DFT results

Calculations on an O vacancy with extra H and F, near the a-HfO2/a-In3GaZn2O8 interface (0.5 Å into the a-In3GaZn2O8 from interface 1) with r²SCAN (remark: one site in one model; a lower structure may be missing; not checked against measurements) yield a binding energy (positive if bound) relative to a free H atom and a free F atom (charge +2 before and after) of 8.73 eV, a binding energy (positive if bound) relative to a free H atom and a free F atom (Fermi level at the VBM of amorphous In3GaZn2O8) of 8.73 eV and a binding energy (positive if bound) relative to a free H atom and a free F atom (Fermi level at mid-gap of amorphous In3GaZn2O8) of 8.73 eV.

Calculations on an O vacancy with extra H and F, near the a-HfO2/a-InGaZn4O7 interface (0.6 Å into the a-InGaZn4O7 from interface 1) with r²SCAN (remark: one site in one model; a nearby site is lower; a lower state of another sort isn't counted; includes a wider rearrangement of the stack; a lower structure may be missing; not checked against measurements) yield a binding energy (positive if bound) relative to a free H atom and a free F atom (charge +2 before and after) of 8.40 eV, a binding energy (positive if bound) relative to a free H atom and a free F atom (Fermi level at the VBM of amorphous InGaZn4O7) of 8.40 eV, a binding energy (positive if bound) relative to a free H atom and a free F atom (Fermi level at mid-gap of amorphous InGaZn4O7) of 8.40 eV and a binding energy (positive if bound) relative to a free H atom and a free F atom (Fermi level at the CBM of amorphous InGaZn4O7) of 8.40 eV.

Calculations on an O vacancy with extra H and F, near the a-Al2O3/a-InGaZnO4 interface (0.4 Å into the a-Al2O3 from interface 2) with HISS (remark: one site in one model; includes a wider rearrangement of the stack; not checked against measurements) yield a binding energy (positive if bound) relative to a free H atom and a free F atom (charge +1 before and after) of 8.64 eV and a binding energy (positive if bound) relative to a free H atom and a free F atom (charge 0 before and after) of 8.79 eV.